Calculated properties

BaTiN2 (P4/nmm)
functional: SevenNet-0 (machine-learned potential)
bulk modulus: 95 GPa

Sr2Co2OSe2F2 (I4/mmm), at 12 GPa
functional: r²SCAN
minimum optical phonon frequency ω_min at the Γ point (imaginary modes negative): 116.8 cm⁻¹

Zn3PI3 (Pm)
functional: WC
E_form: -0.49 eV per atom

TiNbCu2 (P4/mmm)
functional: PET-OMAD-S (machine-learned potential)
E_form: 0.00 eV per atom